When the etch step *AsH + HCl(g) → Cl (on 1 Ga) + *AsH-H (HCl splitting its H-Cl bond; once the site has reacted with 1 HCl) on (110) face of GaAs with no preadsorbed species (1.35 nm² slab model) is calculated with transition-state theory on RPBE//r²SCAN+rVV10 (remark: not checked against measurements; a barrierless path may exist), the decadic logarithm of the barrier-crossing frequency per vacant site in s⁻¹ from the gas at 1 Torr and 250 °C is -2.6, the decadic logarithm of the barrier-crossing frequency per vacant site in s⁻¹ from the gas at 1 Torr and 600 °C is -0.3, the log base 10 of the per-second reaction rate constant of the adsorbed species at 25 °C is 0.7 and the log base 10 of the per-second reaction rate constant of the adsorbed species at 250 °C is 6.0.